DFT results

crystal; symmetry; functional; remark; enthalpy of formation [eV/atom]
Pd₃B₂; Imma, orthorhombic; r2SCAN; doubtful: it includes the strain energy of another functional's geometry; 0.02
Ag₂CdGeSe₂Te₂; Fmm2, orthorhombic; HSE06; doubtful: it includes the strain energy of another functional's geometry; -0.32
Cr₄Ru; I4/m, tetragonal; PBEsol; -; 0.07
Pt₅Zn₃; Cmmm, orthorhombic; LDA; doubtful: it includes the strain energy of another functional's geometry; -0.42